* interstitial O near the interface of SiO2 on Si0.5Ge0.5(001) strained to Si, 7.0 Å into the Si0.5Ge0.5 from interface 2, bonded to 2 Si at charge 0: HISS (remark: one site in one model; shallow levels aren't counted) sole stable charge state within the Si0.5Ge0.5 band gap 0.00 e